First-principles data

DFT (LDA) run on ordered Sb2S1.5Se1.5 (P21/m), neutral point defect V_{Sb} (next to 3 S and 3 Se), 40 atoms per supercell, pure elements as reference (remark: doubtful: it includes the strain energy of another functional's geometry) finished: E_form = 3.09 eV
PET-OMat-S (machine-learned potential) run on TaSn2S4Se2 (P-3m1), neutral point defect Sn_{i}, 36 atoms per supercell, pure elements as reference (remark: doubtful: it includes the strain energy of another functional's geometry) finished: E_form = 0.82 eV
TM run on In5Ga2As7 (P1), neutral In-on-As antisite (site 4 of 7), 28-atom cell, from the pure elements (remark: doubtful: it includes the strain energy of another functional's geometry) finished: E_form = 2.23 eV
DFT-r2SCAN run on La5Rh2Bi (Fmmm), neutral point defect Bi_{i}, 32 atoms per supercell, pure elements as reference finished: E_form = -0.89 eV
SevenNet-0+D3(BJ) (machine-learned potential) run on Ba4SbTe2Br (I4/mmm), neutral point defect Sb_{Te}, 40 atoms per supercell, pure elements as reference finished: E_form = 1.76 eV
SCAN+rVV10 run on MgCdSTe (I212121), neutral S vacancy, 32-atom cell, from the pure elements (remark: doubtful: it includes the strain energy of another functional's geometry) finished: E_form = 3.55 eV
DFT-r2SCAN run on Ni9Sn2Sb (I4/mmm), neutral point defect V_{Ni} (site 3 of 4), 48 atoms per supercell, pure elements as reference finished: E_form = 0.37 eV
MACE-MPA-0 (machine-learned potential) run on HfRhGe (P31m), neutral Rh-on-Hf antisite, 27-atom cell, from the pure elements finished: E_form = 1.08 eV
WC run on NiAg2CuO4 (P2/m), neutral Ni vacancy, 32-atom cell, from the pure elements (remark: doubtful: it includes the strain energy of another functional's geometry) finished: E_form = 4.00 eV
SevenNet-0 (machine-learned potential) run on Mg3Cu8In (Cm), neutral point defect V_{Mg} (next to 12 Cu, 1 In and 3 Mg), 36 atoms per supercell, pure elements as reference finished: E_form = 1.53 eV
DFT-PBEsol run on InGa5AsSb5 (P2), neutral point defect As_{Sb} (site 2 of 3), 24 atoms per supercell, pure elements as reference finished: E_form = -0.17 eV
DFT-PBEsol run on Cr3Si-type Ta3Pt, neutral point defect O_{i}, 32-atom simulation cell, Ta-rich chemical potentials finished: E_form = -2.30 eV
DFT-r2SCAN run on RuIrPd (P3m1), neutral Pd vacancy (site 1 of 2), 54-atom cell, from the pure elements finished: E_form = 1.18 eV
DFT-r2SCAN run on SrMg11Ni (P-1), neutral point defect Ni_{i}, 26 atoms per supercell, pure elements as reference finished: E_form = 0.17 eV
PET-OMAD-S (machine-learned potential) run on Pt2CuZn (I4/mmm), neutral point defect Zn_{Pt}, 32 atoms per supercell, pure elements as reference finished: E_form = -0.20 eV
DFT-HSE06 run on Nb14WZn (P4/mmm), neutral point defect W_{Nb} (site 1 of 5), 32 atoms per supercell, pure elements as reference (remark: doubtful: it includes the strain energy of another functional's geometry) finished: E_form = 0.05 eV